Computed values

DFT-HSE06 gives BeCaO5Os in C2/c a computed smallest direct gap of 1.09 eV.
DFT-HSE06 predicts that Pd3S8V2 in P-3m1 has a computed smallest direct gap of 2.25 eV and a computed Eg (with SOC) of 1.71 eV.